Computed values

C2H6 adsorbed on θ-TaN(0001) whose next N layer is fully replaced by NH, coverage 1.12 × 10¹⁴ cm⁻², molecular state / r2SCAN+rVV10 (remark: an idealized termination) / distortion energy of the surface on adsorption: 0.00 eV / deformation energy of the adsorbate: 0.00 eV / interaction energy between the deformed adsorbate and the deformed surface: -0.24 eV / nonlocal dispersion contribution to the adsorption energy: -0.18 eV
Ge(100)-2×1:H, with a single H on every dimer atom, reaction Ge-H* + PH3 → Ge-PH2* + H2, 1.28 nm² supercell / HSE06-D3(BJ)//r2SCAN+rVV10 (remark: not checked against measurements) / adsorbed-product state energy with respect to the isolated reactants: -0.44 eV / reaction energy to the fully separated products, referenced to the separated reactants: -0.39 eV / energy required to desorb the gaseous product: 0.04 eV
silicon at the [1-10] tilt Σ3 (112) symmetric coincidence-site-lattice grain boundary in BCC Mo, A = 0.73 nm² per solute / r2SCAN (remark: this method missed its lab check) / solute binding energy at the most stable site relative to a substitutional site in bulk Mo, negative if bound: -0.19 eV
α-cristobalite SiO2(101) with 4.9 single silanols per nm², band of the skeletal bend at CH bonded to two C and Hf (mixed with the skeletal bend at Hf bonded to five C, two N and O; bend of CH bonded to two C and Hf; the higher in wavenumber of 2 such; 2 modes per cell) at the reacting site before the step O-Hf(C5H5)(NMe2)2* → O-HfH(C5H5)(NMe2)* + MeN=CH2 (earlier: HfCp(NMe2)3 binds at O-H and loses NMe2 as HNMe2), 1.6 nm² cell / r2SCAN+rVV10 (remark: not checked against measurements) / infrared intensity per cell for polarization perpendicular to the surface: 0.3 km/mol